Simulation summary

sublimation Ga2(tBu)4(C2H6NO)2(s) → Ga2(tBu)4(C2H6NO)2(g) (C2H6NO has SMILES CN(C)[O-]), P1̄ molecular crystal with 2 formula units in the primitive unit cell | r2SCAN-D4//rev-vdW-DF2 (remark: the same calculation in rev-vdW-DF2 missed its lab check on differences between like compounds) | static sublimation energy (no vibrations) 133.5 kJ/mol | sublimation enthalpy at 298 K (estimated as the static energy minus 2RT) 128.5 kJ/mol | D4 dispersion part of the static sublimation energy 89.3 kJ/mol
bilayer of WSSe (Se-W-S from the bottom) on MoSSe (S-Mo-Se from the bottom) with its upper layer shifted 5/12 of the cell's long diagonal from AbA AbA stacking, sites lettered from the bottom, anions in capitals, strained to a common lattice, AbA BcB is at 1/3 | r2SCAN+rVV10 (remark: not checked against measurements) | energy relative to AbA BcB stacking 7.16 meV per unit cell | interlayer spacing between the facing atomic planes 3.379 Å | electrostatic potential step (vacuum above minus below) 30.7 mV
gaseous IrI, name: iridium monoiodide | ωB97X-D3(BJ) | zero-point energy 0.014 eV | harmonic wavenumber 230 cm-1
gas-phase dissociative electron attachment e⁻ + InMe(AsH3) → InMe⁻ + AsH3 | PBE0-D3(BJ)//ωB97X-D3(BJ) (remark: not checked against measurements) | thermochemical threshold energy at 0 K -0.07 eV
gas-phase reaction Si(CH3)3(OCH3) + Si(OOH)(OSiH3)3 → Si(CH3)3(OOSi(OSiH3)3) + CH3OH, second reactant: a molecular model of a hydroperoxide; surface modeled: silica | r2SCAN-D4//ωB97X-D3(BJ) (remark: not checked against measurements) | activation enthalpy at 298 K (from separated reactants, singlet path) 74.6 kJ/mol
electron-impact ion-pair formation from gas-phase SiFCl₂Br giving SiFCl₂⁺ and Br⁻ | B2GP-PLYP-D3(BJ)//ωB97X-D3(BJ) (remark: not checked against measurements) | thermochemical threshold energy at 0 K 8.88 eV
aqueous ligand exchange [VO(H₂O)₅]²⁺ + Cl⁻ → [VOCl(H₂O)₄]⁺ + H₂O | LC-ωPBE-D3(BJ)/SMD//B3LYP-D4 with no outer waters (remark: the same calculation in ωB97M-V/SMD missed its lab check; the method's mean absolute error on like measurements is 8.8 log units) | log10 of the binding constant at 25 °C 10.3
amorphous InGaZnO4 of low density (5.53 g/cm³), O atom (bonded to 3 In and 1 Ga at 1.84 to 2.35 Å), defect-free, quenched sample 3 | r2SCAN with semicore states (remark: such values missed their lab check; a learned potential made the glass) | quadrupole coupling C_Q of ¹⁷O -3.53 MHz
gaseous MoO(OH)⁻, triplet, anion of: hydroxooxomolybdenum | B2GP-PLYP-D3(BJ)//ωB97X-D3(BJ) (remark: the singlet is spin-contaminated, so the true gap is probably about twice this) | electronic energy of the singlet relative to the triplet 0.28 eV
additional Cu atom in organosilicate glass (SiCOH) containing one CH3 group for every three Si, q = 0, average of the lowest-energy sites of the cells | HSE06 on r2SCAN geometries (remark: not checked against measurements; the glass is a bond-switching model) | solution energy (against a free Cu atom) 0.16 eV
Si (Fd3̄m), Pt on Si's site at the Lomer edge dislocation, Burgers vector 1/2⟨110⟩, line along ⟨110⟩, glide plane (001), core structure: 5/7 ring, one defect per 15.4 Å of line | r²SCAN (remark: the crystal between the cell's cores is strongly sheared) | distance from Pt to its nearest atom (at the core, charge 0) 2.29 Å | Löwdin charge of Pt (at the core, charge 0) 0.37 e | distance of its best site from the core's centre (charge 0) 8.5 Å | excess Voronoi volume of its best site in the clean core (charge 0) 1.3 %
hydroxylated bixbyite Y2O3(111), with 3.1 bridging OH per nm², surface O atom (bonded to Y, and to Mo of the adsorbate; 1.0 Å above the adsorbate-free surface's top heavy atom) beside the adsorbed product of the step O-H* + MoO2Cl2 → O-MoO2Cl* + HCl, coverage 0.52 per nm² | PBEsol ΔSCF on r2SCAN+rVV10 geometries (remark: its lab check passed, but had no case like this; the product may have lower forms; less sure, as electrons probably drifted into a level that the hole pulls down) | core-level O 1s binding energy (from the vacuum level of the adsorbate-free surface, calibrated to one measured line) 535.80 eV | core-level O 1s binding-energy shift (relative to the substrate's own line) 2.66 eV